Calculated properties

[HSE06 on r2SCAN geometries] amorphous InGaZnO4 of low density (5.24 g/cm³), Zn atom (bonded to 4 O; 2.61 Å from the defect) at interstitial H (charge -1; as H on metal; nearest metals Zn at 1.6 Å, Zn at 2.6 Å, Ga at 2.7 Å, Zn at 3.1 Å and In at 3.1 Å) (remark: such values missed their lab check; a learned potential made the glass; usually not the lowest form at this charge; the sign means little, as η is near 1): zinc-67 quadrupolar coupling C_Q = 17.7 MHz